DFT results

1. trigonal TlFeSe2O8 (P321): r²SCAN+U V/N 15.8 Å^3/atom
2. trigonal Mn2Sb6Se11 (P-3m1): r²SCAN+rVV10 V/N 26.9 Å^3/atom
3. rhombohedral InTaHfC (R3m): DFT-r2SCAN V/N 16.4 Å^3/atom
4. orthorhombic CoLaC2 (Amm2): DFT-r2SCAN V/N 13.6 Å^3/atom